Calculated properties

When the reaction Ni(dmap)* → Ni(CH3N(CH3)CH2C(CH3)O)* + H* on Ni/Si-terminated NiSi(111) (dmap: 1-dimethylamino-2-propoxide) is calculated with rev-vdW-DF2 (remark: this method missed its lab check; the barrier may be too low, as DFT didn't follow the whole path), the activation barrier from the adsorbed reactant is 1.82 eV.
We ran r2SCAN+rVV10//rev-vdW-DF2 on the reaction Ni(dmap)2* → Ni(CH3N(CH2)CH2CH(CH3)O)(dmap)* + H* on Ni-terminated δ-Ni2Si(100) (axes b < a < c) (dmap: 1-dimethylamino-2-propoxide) (remark: the same calculation in rev-vdW-DF2 missed its lab check) and found that its activation barrier from the adsorbed reactant is 1.20 eV and its energy of the transition state relative to the gas-phase reactant is -1.84 eV.
When the surface reaction BH$_2$N(C(CH$_3$)(NCH$_3$))(CH$_3$)(ads) → BHN(C(CH$_3$)(NCH$_3$))(CH$_3$)(ads) + H(ads) on Cu(111) is calculated with optB88-vdW//rev-vdW-DF2 (remark: the same calculation in rev-vdW-DF2 missed its lab check), the activation barrier from the adsorbed reactant is 0.78 eV and the energy of the transition state relative to the gas-phase reactant is -0.42 eV.
We ran optB88-vdW//rev-vdW-DF2 on the dissociation of adsorbed SiH$_2$F$_2$ into adsorbed SiHF$_2$ and adsorbed H on the Si-terminated (021) surface of C49-TiSi$_2$ (indexed with a < c < b) (remark: the same calculation in rev-vdW-DF2 missed its lab check) and found that its activation barrier from the adsorbed reactant is 0.12 eV and its energy of the transition state relative to the gas-phase reactant is -0.10 eV.
We ran RPBE//rev-vdW-DF2 on H atom transfer from adsorbed CH$_3$CH$_2$C to the Si-terminated Mo$_3$Si(110) surface, leaving CH$_3$CHC* and found that its activation barrier from the adsorbed reactant is 0.65 eV.
We ran RPBE//rev-vdW-DF2 on the process Ti(NH$_3$)F$_2$(a) → Ti(NH$_2$)(HF)F(a) at the N/Ti-terminated TiN(100) surface (remark: probably too high; only an estimate, as no saddle converged) and found that its activation barrier from the adsorbed reactant is 2.34 eV.
When F atom transfer from adsorbed SiF$_4$ to the Si-terminated NiSi$_2$(111) surface, leaving SiF$_3$* is calculated with optB88-vdW//rev-vdW-DF2 (remark: the same calculation in rev-vdW-DF2 missed its lab check), the activation barrier from the adsorbed reactant is 0.94 eV and the energy of the transition state relative to the gas-phase reactant is 0.66 eV.
When the reaction CH3NCH* → CH2NCH* + H* on Si-terminated IrSi(011) (axes b < a < c) is calculated with RPBE//rev-vdW-DF2, the activation barrier from the adsorbed reactant is 1.55 eV.
When CH$_3$NCH$_2$* → CH$_3$NCH* + H* on the Mo/N-terminated β-Mo$_2$N(001) surface is calculated with rev-vdW-DF2 (remark: this method missed its lab check), the activation barrier from the adsorbed reactant is 0.37 eV and the energy of the transition state relative to the gas-phase reactant is -2.13 eV.
We ran rev-vdW-DF2 on the F-transfer step from adsorbed IrF$_6$ to the Ir(111) surface, IrF$_6$* → IrF$_5$* + F* (remark: this method missed its lab check) and found that its activation barrier from the adsorbed reactant is 0.17 eV and its energy of the transition state relative to the gas-phase reactant is -2.17 eV.
We ran optB88-vdW//rev-vdW-DF2 on the reaction Al(N(CH3)2)2Cl* → Al(N(CH3)2)2* + Cl* on Al-terminated θ-CuAl2(001) (remark: the same calculation in rev-vdW-DF2 missed its lab check) and found that its activation barrier from the adsorbed reactant is 0.84 eV and its energy of the transition state relative to the gas-phase reactant is -2.05 eV.
When the O-transfer step from adsorbed HCOO to the Mo(321) surface, HCOO* → HCO* + O* is calculated with r2SCAN+rVV10//rev-vdW-DF2 (remark: the same calculation in rev-vdW-DF2 missed its lab check), the activation barrier from the adsorbed reactant is 0.39 eV.
When H atom transfer from adsorbed CH$_3$N to the Al-terminated Al$_3$Ta(110) surface, leaving CH$_2$N* is calculated with rev-vdW-DF2 (remark: this method missed its lab check), the activation barrier from the adsorbed reactant is 1.27 eV.
When the reaction Rh(CH2CHCHCH2)(Cp)* → Rh(cyclo[CCHCHCHCH])(CH2CHCHCH2)* + H* on Rh(211) is calculated with rev-vdW-DF2 (remark: this method missed its lab check), the activation barrier from the adsorbed reactant is 0.51 eV and the energy of the transition state relative to the gas-phase reactant is -3.33 eV.
We ran rev-vdW-DF2 on the surface dissociation step AlH(CH$_3$)Cl* + * → AlH(CH$_3$)* + Cl* on Al/Rh-terminated RhAl(110) (remark: this method missed its lab check) and found that its activation barrier from the adsorbed reactant is 0.11 eV and its energy of the transition state relative to the gas-phase reactant is -2.54 eV.
When the reaction C2H4* → CH2CH* + H* on Sc/Si-terminated ScSi(010) (axes c < a < b) is calculated with optB88-vdW//rev-vdW-DF2 (remark: the same calculation in rev-vdW-DF2 missed its lab check), the activation barrier from the adsorbed reactant is 0.90 eV and the energy of the transition state relative to the gas-phase reactant is -0.07 eV.
We ran optB88-vdW//rev-vdW-DF2 on the formation of SiCl$_3$* and H* from SiHCl$_3$* on the Co/Si-terminated CoSi(100) slab with O preadsorbed at an areal density of 7.7 nm⁻² (1.17 nm² cell) (remark: the same calculation in rev-vdW-DF2 missed its lab check on clean surfaces' barriers; the surface itself rearranges; the layer rearranges into a lower form than its reference; an adsorbed state may be short-lived; it may split as it lands; the layer has a lower arrangement that the search missed; counts from the reactant's rearranged layer; the barrier may be too low, as DFT didn't follow the whole path) and found that its activation barrier from the adsorbed reactant is 0.34 eV.
We ran optB88-vdW//rev-vdW-DF2 on the reaction Ru(dmbd)(CO)3* → Ru(CH3C(CH)C(CH2)CH3)(CO)3* + H* on Ru/Si-terminated CsCl-type RuSi(110) precovered with 1.2 dmbd per nm² (1.7 nm² cell, dmbd: 2,3-dimethylbutadiene) (remark: the same calculation in rev-vdW-DF2 missed its lab check on clean surfaces' barriers) and found that its activation barrier from the adsorbed reactant is 1.25 eV, its energy of the transition state relative to the gas-phase reactant is 0.28 eV and its energy of the transition state less that on the clean surface, both relative to the gas is 0.06 eV.
We ran rev-vdW-DF2 on the decomposition of adsorbed SiBr$_3$ to adsorbed SiBr$_2$ and adsorbed Br on silicon-terminated TiSi(210) (indexed with b < c < a) (remark: this method missed its lab check) and found that its activation barrier from the adsorbed reactant is 0.07 eV.
We ran RPBE//rev-vdW-DF2 on the surface reaction SiH$_3$SiH$_2$SiH$_2$(ad) → SiH$_2$SiH$_2$(ad) + SiH$_3$(ad) on Si-terminated MoSi$_2$(10$\bar{1}$1) (hexagonal phase) (remark: a bond is so stretched that an adsorbate may be little more than its pieces; only an estimate, as no saddle converged; further bonds break past the saddle) and found that its activation barrier from the adsorbed reactant is 0.92 eV.
When the reaction ZrCpCl2* → ZrCl2* + (Cp)* on Si-terminated ZrSi2(021) (axes c < a < b) is calculated with RPBE//rev-vdW-DF2 (remark: close to its periodic image, so may depend on the cell's size; the barrier may be too low, as DFT didn't follow the whole path; a much lower path may exist), the activation barrier from the adsorbed reactant is 1.86 eV.
When the surface reaction CHOH_ads → CH_ads + OH_ads on TaSi$_2$(10$\bar{1}$2), Si termination is calculated with RPBE//rev-vdW-DF2 (remark: the surface itself rearranges), the activation barrier from the adsorbed reactant is 0.32 eV.
We ran optB88-vdW//rev-vdW-DF2 on the CH$_2$NH* fragmentation step giving CH$_2$* + NH* on a NiAl(110) slab with an Al/Ni mixed termination (remark: the same calculation in rev-vdW-DF2 missed its lab check) and found that its activation barrier from the adsorbed reactant is 1.02 eV and its energy of the transition state relative to the gas-phase reactant is -0.19 eV.
When the surface reaction SiClOCH$_3$_ads → CH$_3$O_ads + SiCl_ads on NbSi$_2$(10$\bar{1}$2), Si termination is calculated with optB88-vdW//rev-vdW-DF2 (remark: the same calculation in rev-vdW-DF2 missed its lab check; the barrier may be too low, as DFT didn't follow the whole path), the activation barrier from the adsorbed reactant is 0.19 eV.
When the decomposition step of surface-bound cyclic CCHCH$_2$CH$_2$CHCH to cyclic CCHCH$_2$CHCHCH plus adsorbed H on Co(0001) is calculated with rev-vdW-DF2 (remark: this method missed its lab check), the activation barrier from the adsorbed reactant is 0.26 eV.
When Ta(NH)I* → TaNI* + H* on the N-terminated ε-TaN(10$\bar{1}$1) surface is calculated with rev-vdW-DF2 (remark: this method missed its lab check), the activation barrier from the adsorbed reactant is 0.78 eV.
When the reaction Al(iPr-amd)I2* → Al(iPr-amd)I* + I* on Al/Co-terminated CoAl(110) (iPr-amd: N,N'-diisopropylacetamidinate) is calculated with r2SCAN+rVV10//rev-vdW-DF2 (remark: the same calculation in rev-vdW-DF2 missed its lab check; an adsorbate has partly split; the program warned about an electronic state; the slab's lower magnetic state isn't used), the activation barrier from the adsorbed reactant is 0.29 eV.
We ran RPBE//rev-vdW-DF2 on RuH_ads → Ru_ads + H_ads on the (0001) surface of ruthenium and found that its activation barrier from the adsorbed reactant is 0.16 eV.
We ran optB88-vdW//rev-vdW-DF2 on the reaction AlH3(N(CH3)3)* → AlH3* + N(CH3)3* on Al/Sc-terminated Al3Sc(111) precovered with 16.4 Al per nm² (1.16 nm² cell) (remark: the same calculation in rev-vdW-DF2 missed its lab check on clean surfaces' barriers; the surface itself rearranges; the layer rearranges into a lower form than its reference; only an estimate, as no saddle converged) and found that its activation barrier from the adsorbed reactant is 0.64 eV, its energy of the transition state relative to the gas-phase reactant is -0.67 eV and its energy of the transition state less that on the clean surface, both relative to the gas is 0.20 eV.